Calculated properties

* ordered SnSi₂.₅Ge₀.₅C₃ (R3m, rhombohedral): MS0 (remark: doubtful: it includes the strain energy of another functional's geometry) ΔE_f 0.39 eV per atom
* ordered TaW₀.₅Mo₀.₅ (F-43m, cubic), molybdenum-site silver, 1 out of 8: r²SCAN+SOC (remark: doubtful) substitution energy 2.28 eV
* calcium palladium phosphide CaPd₄P₂ (P4₂/mnm, tetragonal), (001) face, d_slab = 7.4 Å: HISS density of electronic states g(E) within roughly 0.2 eV on either side of the Fermi level 0.549 states/eV per atom
* indium tin antimonide InSnSb (P3m1, trigonal): SevenNet-l3i5 (machine-learned potential) bulk elastic modulus 29 GPa
* BeHfSi (P63/mmc), (11-20) surface, 7.4 Å film: PBEsol work function Φ 4.70 eV
* SrZnSn intermetallic (P6₃/mmc, hexagonal), zinc-site magnesium, 1 out of 8: HSE06 density of electronic states g(E) within roughly 0.4 eV on either side of the Fermi level 0.146 states/eV per atom
* In₅N₃P₂ (Cm, monoclinic), indium-site tin (site 3 of 5), 1 out of 15: PET-MAD-S 1.6 (machine-learned potential) substitution energy 0.30 eV
* Ru₂Al₁₁Pb intermetallic (Imm2, orthorhombic), closely spaced dopants: r²SCAN density of electronic states g(E) within roughly 0.4 eV on either side of the Fermi level 0.329 states/eV per atom, energy change ΔE on forming the pair from isolated defects 0.215 eV